Al3 Fe2 Pd1 (P4/mmm) / DFT (r2SCAN) / density 6.43 g/cm³